AgLiSe₃Zr (P2₁/m, #11) | r2SCAN | avg. Bader charge (Li) 0.91 e | avg. Bader charge (Ag) 0.21 e | avg. Bader charge (Zr) 2.03 e | avg. Bader charge (Se) -1.05 e
CaHfSb₂ (R3̄m, #166) | r²SCAN+rVV10 | ω_p 2.55 eV | rms band velocity at the Fermi level 6.23 ×10⁵ m/s | resistivity–mean free path product (ρλ) 48.6 ×10⁻¹⁶ Ω m² | minimum plasma frequency 2.08 eV | maximum plasma energy ħω_p 2.76 eV | ρλ product along the best axis 41.9 ×10⁻¹⁶ Ω m²
Y3ScAl8 (R3m) | r2SCAN | Im ε_inter at ħω = 3 eV 15 | Im ε_inter at ħω = 5 eV 7.7
olivine FeO₄P (Pnma, #62) | r²SCAN+U | Néel temperature 96 K | mean-field estimate of the ordering temperature 173 K | Weiss constant θ -277 K | width of the magnon spectrum 20 meV | maximum magnon velocity 7.1 km s⁻¹ | smallest spin wave velocity 3.4 km s⁻¹; vs experiment: Néel temperature 114 K (η (heterosite), magnetic susceptibility); FeO4P (trigonal, P3121): Curie-Weiss temperature -60 K
LiAgBr2 (P3m1) | r²SCAN+rVV10 shifted to the HSE06 gap | n_⊥c (λ = 589 nm) 1.85 | index of refraction for c-polarized light (589 nm) 1.88
AlBi₂Cs₂K (Ibam, #72) | r²SCAN+rVV10 | c-axis electron effective mass 0.13 m_e | a-axis electron effective mass 0.13 m_e | electron mass parallel to the b-axis 0.17 m_e
O₇Pu₂Ti₂ (C2/m, #12) | r²SCAN+U | shortest Ti–O distance 1.83 Å | shortest Pu–O distance 2.34 Å
BiP₂Sn (R3̄m, #166) | r2SCAN | absorption cross section per unit volume of a small sphere in water from 400 to 700 nm 5.3 μm²/μm³ | absorption cross section per unit volume of a small sphere in water from 700 to 1350 nm 2.2 μm²/μm³
AlCa₂Ir₃Si₄ (P4̄m2, #115) | r2SCAN | hyperbolic spectral bandwidth Δ(ħω) 0.00 eV | average interband dielectric loss factor ε″ over the 800–2500 nm band 39
Ba₂O₁₂Os₃Pb (Cm, #8) | HSE06 | largest sphere-integrated Os moment magnitude 0.73 μ_B | largest sphere-integrated O moment magnitude 0.13 μ_B
Sc₇Sn₃ (Immm, #71) | r2SCAN | product of resistivity and electron mean free path along the least favourable axis 46.7 ×10⁻¹⁶ Ω m² | current spin polarization 8 %
Mn₃P₄V (Pm, #6) | r2SCAN | V_zz(V) -2.97 ×10²¹ V/m² | η of the EFG at V 0.86 | V quadrupolar coupling constant C_Q (absolute value) 3.74 MHz | highest ν_NQR(V) 0.737 MHz